First-principles data

* pseudomorphic Al$_{0.25}$Ga$_{0.75}$N/GaN(0001), N vacancy with added H (charge +2; 1.4 Å into the GaN from the interface at the Ga face (0001) of GaN; nearest its centre are H at 0.0 Å, Ga at 2.1 Å and Ga at 2.1 Å) in a stack: PBEsol on HSE06 geometries (remark: atoms' shifts narrowly missed their lab check; one small model of the interface; the alloy is an ordered stand-in; the passivant doesn't stay bonded at the defect) initial-state ΔBE(Ga 2p) due to the defect (avg. of 3 atoms, 2.1 Å from defect center) 1.42 eV, initial-state Ga 2p binding energy shift due to the defect, for a single atom 2.5 Å from the defect centre 1.47 eV, initial-state ΔBE(N 1s) due to the defect (avg. of 3 atoms, 3.0 Å from defect center) 0.87 eV, initial-state Ga 2p binding energy shift due to the defect, for a single atom 3.1 Å from the defect centre 0.71 eV, initial-state ΔBE(N 1s) due to the defect (avg. of 6 atoms, 3.2 Å from defect center) 0.85 eV, initial-state ΔBE(N 1s) due to the defect (avg. of 2 atoms, 3.3 Å from defect center) 0.89 eV
* Al$_{2}$O$_{3}$-covered GaN(0001), N vacancy with added F (charge +2; 1.3 Å into the GaN from the interface at the Ga face (0001) of GaN; nearest its centre are F at 0.0 Å, Ga at 2.1 Å and Ga at 2.2 Å) in a stack: PBEsol on HSE06 geometries (remark: atoms' shifts narrowly missed their lab check; one small model of the interface; the glass has partly ordered) initial-state Ga 2p binding energy shift due to the defect, for a single atom 2.1 Å from the defect centre 1.36 eV, initial-state Ga 2p binding energy shift due to the defect, for a single atom 2.2 Å from the defect centre 1.35 eV, initial-state Ga 2p binding energy shift due to the defect, for a single atom 2.3 Å from the defect centre 1.38 eV, initial-state Ga 2p binding energy shift due to the defect, for a single atom 2.6 Å from the defect centre 1.39 eV, initial-state O 1s binding energy shift due to the defect, for a single atom 2.9 Å from the defect centre 0.84 eV, initial-state O 1s binding energy shift due to the defect, for a single atom 3.0 Å from the defect centre 0.89 eV